We ran PET-MAD on the (110) surface plane of orthorhombic ordered ScHf0.5Ti0.5Ir2 in Immm and found that its adsorption energy of whole CO by a learned potential, which relaxed the structures is -1.82 eV.